Calculated properties

vacuum-separated HfO2 (011) slab containing 8 cation planes and constructed from the non-centrosymmetric orthorhombic structure (space group Pca2_1), polar axis ∥ c, surface O-to-F exchange (2 F per O) at a coverage of 1 exchanged O per 37 Å² on each face | r2SCAN+rVV10 (remark: not checked against measurements; it may have no barrier to the lower form; only metastable) | expansion (+) or contraction (−) of the 1–2 cation layer spacing relative to bulk (numbering starts at the face the polarization points toward): -17.4 % | expansion (+) or contraction (−) of the 2–3 cation layer spacing relative to bulk (numbering starts at the face the polarization points toward): 10.5 % | expansion (+) or contraction (−) of the 3–4 cation layer spacing relative to bulk (numbering starts at the face the polarization points toward): -4.2 % | expansion (+) or contraction (−) of the 4–5 cation layer spacing relative to bulk (numbering starts at the face the polarization points toward): 6.2 % | expansion (+) or contraction (−) of the 5–6 cation layer spacing relative to bulk (numbering starts at the face the polarization points toward): -4.6 % | expansion (+) or contraction (−) of the 6–7 cation layer spacing relative to bulk (numbering starts at the face the polarization points toward): 18.5 %
nonpolar o-phase (Pbcn) ZrO2 (111) film with 5 layers of metal ions and vacuum on both sides, indices based on a 5.0 × 5.6 × 5.2 Å unit cell, F substituted for 2 O per 48 Å² on each face, 2 F per O removed | r2SCAN+rVV10 (remark: not checked against measurements; the Pbcn crystal isn't quite a minimum) | (d_1,2 − d_bulk)/d_bulk for cation planes numbered from the surface (mean over both sides of the slab): 1.2 % | (d_2,3 − d_bulk)/d_bulk for cation planes numbered from the surface (mean over both sides of the slab): 0.7 %
freestanding (110)-oriented monoclinic Hf0.5Zr0.5O2 (P21/c) thin film with a thickness of 8 cation layers, ordering: alternating Hf/Zr planes, cell: 2×1, adsorbates: none | r2SCAN+rVV10 (remark: this method missed its lab check) | expansion (+) or contraction (−) of the 1–2 cation layer spacing relative to bulk (numbering starts at the face with the higher vacuum level): -16.7 % | expansion (+) or contraction (−) of the 2–3 cation layer spacing relative to bulk (numbering starts at the face with the higher vacuum level): 7.4 % | expansion (+) or contraction (−) of the 3–4 cation layer spacing relative to bulk (numbering starts at the face with the higher vacuum level): -5.3 % | expansion (+) or contraction (−) of the 4–5 cation layer spacing relative to bulk (numbering starts at the face with the higher vacuum level): 3.1 % | expansion (+) or contraction (−) of the 5–6 cation layer spacing relative to bulk (numbering starts at the face with the higher vacuum level): -5.3 % | expansion (+) or contraction (−) of the 6–7 cation layer spacing relative to bulk (numbering starts at the face with the higher vacuum level): 7.3 %